[RPBE on r2SCAN+rVV10 geometries] capacitor at V = 0 (film: wurtzite Al₀.₆₇Sc₀.₃₃N (0001), both electrodes: RuAl (001) with Ru termination), 8 cation planes thick, ordered alloy with zigzag chains of the rarer cation, CsCl-type RuAl strained to fit the film, abrupt single-domain model, polarized from bottom to top, with one N moved from the film's outermost layer into the electrode at the top interface, one per 83 Å², neutral cell (remark: not checked against measurements; the electrode is strained by up to 5.5%): ΔE for N transfer (film → electrode) = 3.01 eV